DFT results

NbAs (space group I41md), Mn substituting for As, 1 in 18 / HSE06 (remark: doubtful: the moment doesn't fit the electron count, so bands are partly filled on this k-mesh) / calculated occupied-unoccupied gap: 0.000 eV / net μ_spin per cell: 3.5 Bohr magnetons / highest spin moment of any atom: 4.056 Bohr magnetons
stannite-type copper cadmium tin selenide / PBEsol0 / calculated occupied-unoccupied gap: 1.073 eV
As2SSe2 (space group P-1), Pb_As center (next to 3 Se), 1 in 12 / PBEsol+D3(BJ) / calculated occupied-unoccupied gap: 0.000 eV
MgHg3Se2Te2 (space group Pmm2), Al_Hg center (next to 2 Se and 2 Te), 1 in 12 / r2SCAN / calculated occupied-unoccupied gap: 0.000 eV
Sr4SbBr5 (space group C2/m), neutral Br vacancy (site 3 of 3), 30-atom cell / r2SCAN0 / calculated occupied-unoccupied gap: 1.789 eV / net μ_spin per cell: 1 Bohr magnetons / highest spin moment of any atom: 0.036 Bohr magnetons
In5Ga3As3Sb5 (space group Cm), neutral V_As center (site 3 of 3), 32-atom cell / r2SCAN / calculated occupied-unoccupied gap: 0.000 eV
YScN2 (space group P2/m), C_N center (site 2 of 4), 1 in 12 / N12 / calculated occupied-unoccupied gap: 0.000 eV
B7P2As3Sb2 (space group R3m), N_P center (site 1 of 2), 1 in 6 / PBEsol / calculated occupied-unoccupied gap: 0.123 eV